DFT results

At the PBEsol with a finer k-mesh on r²SCAN+rVV10 geometries level, a KNbO₃(001) thin-film capacitor (polar tetragonal P4mm phase) with Ru-terminated RuAl(001) electrodes at zero bias (short circuit) (16 cation planes thick, ending in NbO2 below and KO above, CsCl-type RuAl strained to fit the film, abrupt single-domain model, at the bottom electrode) (remark: the same calculation in r2SCAN+rVV10 missed its lab check; the electrode is strained by up to 5.8%; sensitive to the k-mesh; carriers spilled into the film in r2SCAN+rVV10, so barriers and fields reflect a pinned band edge, not the interface; includes any change in the interface's bonding) shows a change in electron Schottky barrier height on polarization reversal (P away from minus toward the electrode) of 0.55 eV.

According to r²SCAN+rVV10, wurtzite-structure GaN with 33.3% of its cation sites occupied by Lu ((0001)-oriented film at +3% biaxial strain, single Ga₃₂Lu₁₆N₄₈ special quasirandom structure, lowest unconstrained polarization-switching path found for 48 formula units) (remark: not checked against measurements) has an activation barrier for ferroelectric switching of 62.6 meV per formula unit.

At the r²SCAN+rVV10 level, an isolated slab with 3 metal-atom layers built from bulk antipolar Pbca ZrO₂ in the (011) orientation (Miller indices referred to a 10.1 × 5.3 × 5.1 Å cell, clean surface) (remark: this method missed its lab check; the film left that phase as it relaxed, and what it became depends on the search) shows a bulk-referenced out-of-plane strain between cation planes 1 and 2 (labeled from the surface, two-face average) of -13.5 %.

At the harmonic transition-state theory on RPBE//rev-vdW-DF2 level, the reaction Ta(N(CH3)2)4(NH3)* → Ta(HN(CH3)2)(N(CH3)2)3(NH2)* on N-terminated ε-TaN(10-11) (remark: a reactant or product has no intact minimum; further bonds break past the saddle) shows a log₁₀ of the forward rate constant kf (s⁻¹) at 200 °C of 4.9, a log₁₀ of the forward rate constant kf (s⁻¹) at 300 °C of 6.1 and a log₁₀ of the forward rate constant kf (s⁻¹) at 400 °C of 7.0.